First-principles data

With GGA-PBEsol, we obtain for Hf5CN4 in #166 (-1.2% biaxial strain parallel to (0001)) a perpendicular strain ε⊥ along the (0001) normal of 1.007 %.
With GGA-PBEsol, we obtain for the yttrium scandium indium nitride YSc2In2N5 in #166 (+1.6% biaxial strain parallel to (0001)) a perpendicular strain ε⊥ along the (0001) normal of -0.858 %.
With PBE+D3(BJ), we obtain for the tungsten molybdenum selenide WMoSe4 in #164 (+0.5% biaxial strain parallel to (0001)) a perpendicular strain ε⊥ along the (0001) normal of -0.197 %.
With GGA-PBE, we obtain for rhombohedral double perovskite IrLaBa2O6 (+1.2% biaxial strain parallel to (0001)) a perpendicular strain ε⊥ along the (0001) normal of -1.354 %.
With GGA-PBE, we obtain for lonsdaleite Ge (-2% biaxial strain parallel to (0001)) a perpendicular strain ε⊥ along the (0001) normal of 0.628 %.
Calculations on Sc2InN3 in P-3m1 (+1.2% biaxial strain in the (0001) plane) with GGA-PBE yield a perpendicular strain ε⊥ along the (0001) normal of -0.586 %.
Calculations on the tungsten molybdenum nitride WMoN2 in #156 (+2% biaxial strain parallel to (0001)) with r²SCAN yield a perpendicular strain ε⊥ along the (0001) normal of -1.173 %.
With GGA-PBEsol, we obtain for wurtzite InN in P63mc (+1% biaxial strain in the (0001) plane) a perpendicular strain ε⊥ along the (0001) normal of -0.817 %.
Calculations on the vanadium molybdenum nitride VMoN2 in #156 (-1.5% biaxial strain parallel to (0001)) with GGA-PBEsol yield a perpendicular strain ε⊥ along the (0001) normal of 0.782 %.
With PBE+D3(BJ), we obtain for the tungsten molybdenum sulfide W3MoS8 in #187 (+4.5% biaxial strain parallel to (0001)) a perpendicular strain ε⊥ along the (0001) normal of -1.389 %.
With rev-vdW-DF2, we obtain for WMoTe4 in P-3m1 (+0.75% biaxial strain in the (0001) plane) a perpendicular strain ε⊥ along the (0001) normal of -0.378 %.
Calculations on InGa3Al2N6 in P3m1 (-0.75% biaxial strain in the (0001) plane) with GGA-PBEsol yield a perpendicular strain ε⊥ along the (0001) normal of 0.402 %.